First-principles data

With LDA, we obtain for AlB3N4 (space group Imm2) a cell volume per atom of 10.0 Å³/atom.
Calculations on MnFeNi6 (space group P4/mmm) (-1.2% (110) biaxial strain) with GGA-PBE yield a lattice parameter a of 3.551 Å, a cell length c of 7.026 Å, a crystallographic density D_x of 8.680 g cm⁻³, a mean nearest-neighbour distance of 2.480 Å, a shortest bond length from Ni to its first coordination sphere of 2.478 Å and a maximum distance from Ni to its first-shell neighbors of 2.536 Å.
Calculations on PdCuAl4 (space group P4/mmm) with GGA-PBE yield a cell volume per atom of 17.1 Å³/atom.
Calculations on ZrWMo2N4 (space group P-3m1) with GGA-PBE yield an E_f of -0.57 eV atom⁻¹.